Calculations on LaNiI (P-3m1) with r2SCAN+rVV10 yield a splitting of the top two valence bands of 0.68 eV.
With r2SCAN+rVV10, we obtain for Zr6CI12 (No. 148) a splitting of the top two valence bands of 1.29 eV.
With r2SCAN+rVV10, we obtain for BaGeSe3 (No. 12) a splitting of the top two valence bands of 0.20 eV.
Calculations on MgScAlO4 (R3m) with r²SCAN yield a splitting of the top two valence bands of 0.19 eV.
Calculations on Ba2AlSiP (No. 11) with r2SCAN+rVV10 yield a splitting of the top two valence bands of 0.32 eV.
With r2SCAN+rVV10, we obtain for ordered MoTe1.5S0.5 (No. 156) a splitting of the top two valence bands of 0.65 eV.
With r2SCAN+rVV10, we obtain for C38H32As2 (No. 5) a splitting of the top two valence bands of 0.10 eV.
Calculations on Ag2MgGeO4 (No. 82) with r²SCAN yield a splitting of the top two valence bands of 0.14 eV.
Calculations on YCuW2O8 (yttrium copper tungsten oxide) (No. 2) with r²SCAN yield a splitting of the top two valence bands of 0.58 eV.
Calculations on C36H34N4O4 (No. 2) with r2SCAN+rVV10 yield a splitting of the top two valence bands of 0.49 eV.
With r²SCAN, we obtain for SrSc2Si3O10 (No. 11) a splitting of the top two valence bands of 0.00 eV.
Calculations on LiAgF4 (lithium silver fluoride) (No. 15) with r²SCAN yield a splitting of the top two valence bands of 0.04 eV.